{"formula": "diamond cubic Si", "sg": "Fd-3m", "case": "Ag on Si's site, charge -2, spin 1/2, about C1 symmetry, nucleus: Si with 4 Si at 2.36 to 2.37 Å, 3.85 Å from the atom with the most spin", "xc": "HSE06", "remark": "the isotropic part lacks core polarization", "eigenvalue of A(²⁹Si) closest to zero [MHz]": -28.0, "²⁹Si principal hyperfine coupling constant (intermediate in magnitude) [MHz]": -28.9, "²⁹Si principal hyperfine coupling constant of largest magnitude [MHz]": -40.8}